{"formula": "Li₄SnS₄", "sg": "I-42m", "xc": "DFT-r2SCAN", "volume [Å³/atom]": 21.9}
{"formula": "LiHfPd₂", "sg": "Fm-3m", "xc": "DFT-HSE06", "elastic constant C44 [GPa]": 26.89, "Poisson's ratio (Hill average)": 0.450}
{"formula": "W3Mo3Ni2", "sg": "P4mm", "xc": "EAM (force field)", "shear modulus (Hill average) [GPa]": 36.76, "Young's modulus (Hill average) [GPa]": 100.3, "elastic constant C11 [GPa]": 140.8, "elastic constant C12 [GPa]": 115.4, "elastic constant C13 [GPa]": 113.8, "elastic constant C33 [GPa]": 137.4}
{"formula": "ordered Hf₀.₅Zr₀.₅Ni₂", "sg": "F-43m", "xc": "DFT-PBEsol", "bulk modulus [GPa]": 191}
{"formula": "Cu₂Ag", "sg": "I4/mmm", "xc": "EAM (force field)", "volume [Å³/atom]": 14.0}
{"formula": "SrNbNO₂", "sg": "P4/mmm", "xc": "DFT-HSE06", "calculated band gap [eV]": 1.03, "experiment": "SrNbNO2 (phase not stated): band gap 1.8 eV"}
{"formula": "Fe₆NiIrAl₈", "sg": "I4/mmm", "xc": "DFT-PBEsol", "volume [Å³/atom]": 11.8}
{"formula": "MgCdSSe", "sg": "R3m", "case": "under uniaxial strain of +0.75% in the [0001] direction", "xc": "DFT-HSE06", "mean transverse strain [%]": -0.214}
{"formula": "Nb₂MoNi", "sg": "Fm-3m", "xc": "BEEF-vdW", "lowest optical phonon at the zone centre (negative if imaginary) [cm⁻¹]": 156.0}
{"formula": "Fe₆CoNi₅", "sg": "P2/m", "xc": "DFT-r2SCAN", "calculated band gap [eV]": 0.00}
{"formula": "ordered InAs₀.₅Sb₀.₅", "sg": "Ima2", "xc": "DFT-r2SCAN", "formation energy [eV/atom]": -0.29}
{"formula": "SrMgGa₄", "sg": "P-6m2", "xc": "DFT-r2SCAN", "elastic constant C33 [GPa]": 58.62, "elastic constant C44 [GPa]": 29.88, "Poisson's ratio (Hill average)": 0.265, "longitudinal speed of sound in a polycrystal [km/s]": 4.183, "transverse speed of sound in a polycrystal [km/s]": 2.365, "elastic Debye temperature [K]": 283.1}
{"formula": "MnPtCoAl", "sg": "F-43m", "xc": "OFR2", "calculated band gap [eV]": 0.00}
{"formula": "Ti₄GaSiC₂", "sg": "P-6m2", "case": "keeping the Ti₄CdSiC₂ lattice", "xc": "DFT-PBEsol", "density of states within about 0.2 eV of the Fermi level [states/eV per atom]": 0.392}
{"formula": "MnFeZrGe₂", "sg": "I-4m2", "case": "+2% equibiaxial strain in (110)", "xc": "DFT-PBEsol", "net magnetic moment [μB/atom]": 0.76}
{"formula": "Ga3AlBSb5", "sg": "R3m", "xc": "PET-OMAD-S (machine-learned potential)", "bulk modulus [GPa]": 55}